Calculations on an O atom (neighbours Zn at 1.91 Å (which has 4 O), Ga at 1.92 Å (4 O), In at 2.11 Å (3 O); 2.08 Å from the defect) at an O vacancy with one H 4.1 Å away (charge 0; as H on metal; the missing O was bonded to 1 In and 2 Ga; the metals nearest to the vacant site are In at 1.7 Å, Ga at 2.3 Å, Zn at 2.3 Å, Zn at 3.8 Å and Ga at 3.8 Å) in InGaZnO4 in a low-density amorphous state at 4.75 g/cm³ with HSE06 on r²SCAN geometries (remark: not checked against measurements; a learned potential made the glass; this form is never the stable one in HSE06) yield an A_iso(¹⁷O) of -81.0 MHz, a ¹⁷O hyperfine principal value (smallest in magnitude) of -67.0 MHz, a principal ¹⁷O HFCC (middle in magnitude) of -67.0 MHz and an oxygen-17 principal hyperfine parameter A of largest magnitude of -110 MHz.